Simulation summary

ZrNbSe4 (space group C2/m, monoclinic) / r2SCAN+rVV10 / ε″ (interband, 3 eV): 4.3 / ε″ (interband, 5 eV): 9.8
Y2MgNi3Ge4 (space group P-4m2) / r2SCAN meta-GGA / ε″ (interband, 0.5 eV): 68 / ε″ (interband, 0.75 eV): 26 / ε″ (interband, 1 eV): 22 / ε″ (interband, 1.25 eV): 16 / ε″ (interband, 1.5 eV): 15 / ε″ (interband, 2 eV): 13
LiLaPdGe2 (space group I-4m2, tetragonal) / r2SCAN meta-GGA / ε″ (interband, 3 eV): 11 / ε″ (interband, 5 eV): 7.8
NiCu5Zn2 (space group Pbam, orthorhombic) / r2SCAN meta-GGA / ε″ (interband, 3 eV): 7.2 / ε″ (interband, 5 eV): 7.4
Pd3Al2 (space group P6_3/mmc, hexagonal) / r2SCAN meta-GGA / ε″ (interband, 3 eV): 11 / ε″ (interband, 5 eV): 4.5
Ta4Nb2C5 (space group C2/m, monoclinic) / r2SCAN meta-GGA / ε″ (interband, 3 eV): 14 / ε″ (interband, 5 eV): 11
Ca2MgAu2 (space group C2/m, monoclinic) / r2SCAN meta-GGA / ε″ (interband, 0.5 eV): 86 / ε″ (interband, 0.75 eV): 49 / ε″ (interband, 1 eV): 31 / ε″ (interband, 1.25 eV): 25 / ε″ (interband, 1.5 eV): 18 / ε″ (interband, 2 eV): 8.8
filled skutterudite LaOs4P12 / r2SCAN meta-GGA / ε″ (interband, 3 eV): 14 / ε″ (interband, 5 eV): 21